Within r2SCAN meta-GGA, orthorhombic NbTa2C3 [No. 71] is found to have an interband ε2 (3 eV) of 6.7 and an interband ε2 (5 eV) of 14.